Calculated properties

DD-RSH-CAM run on SnO in Pmn21, +1.2% shear strain between [100] and [001] finished: computed Eg (direct) = 3.032 eV; vs expt.: unstrained SnO (P4/nmm): smallest direct gap 2.5 eV